We ran DFT (LDA) on a neutral vacancy on the Zn sublattice (site 2 of 5) in Zn$_5$MgS$_5$Te (P3m1, #156) (periodic cell with 48 atoms) (remark: doubtful) and found that its calculated largest gap near E$_F$ is 1.238 eV. We ran DFT-HSE06 on TiHf$_2$GeO$_8$ (P2/m, #10) and found that its calculated largest gap near E$_F$ is 3.782 eV and its calculated energy gap between occupied and unoccupied states is 3.782 eV. We ran r²SCAN+D4 on a substitutional Cl impurity at the S site (next to 4 Cd) in ordered Mg$_{0.2}$Cd$_{0.8}$S$_{0.4}$Se$_{0.6}$ (Cm, #8) (1/6 substitution) and found that its calculated largest gap near E$_F$ is 1.148 eV and its calculated energy gap between occupied and unoccupied states is 0.000 eV. We ran B1WC on a neutral Ar interstitial in CsCl2 (I4/mmm) (30-atom cell) and found that its calculated largest gap near E$_F$ is 3.502 eV and its calculated energy gap between occupied and unoccupied states is 3.502 eV. When Zr substituting for Hf in LuScHfO5 (Cmc21) (1 in 4) is calculated with r²SCANh, the calculated largest gap near E$_F$ is 6.081 eV and the calculated energy gap between occupied and unoccupied states is 6.081 eV. When a neutral vacancy on the S sublattice (site 3 of 3) in AlCdLa$_3$S$_7$ (P6$_3$, #173) (periodic cell with 24 atoms) is calculated with DFT-HSE06, the calculated largest gap near E$_F$ is 1.842 eV and the calculated energy gap between occupied and unoccupied states is 1.842 eV. We ran DFT-HSE06 on a substitutional Ba impurity at the Rb site (next to 4 Au and 2 Br) in AuRb$_3$Br$_2$ (I4/mmm, #139) (1/15 substitution) and found that its calculated largest gap near E$_F$ is 3.157 eV and its calculated energy gap between occupied and unoccupied states is 0.000 eV. When undoped MgTiO3 (R-3) is measured, the band gap is 3.7 eV (298 K). When Ir substituting for Ti in LiNbO3-type MgTiO3 (R3c) (7.14% Ir) is calculated with DFT-HSE06, the calculated largest gap near E$_F$ is 1.799 eV, the calculated energy gap between occupied and unoccupied states is 1.799 eV, the total spin moment m$_s$ of the cell is 1 Bohr magnetons and the maximum local spin moment is 0.581 Bohr magnetons.